First-principles data

## Hf₄Fe₄Au₂Rh₂AlIn₃ (Fmm2, no. 42)
DFT (r2SCAN) results
net moment: 0.4 μB/atom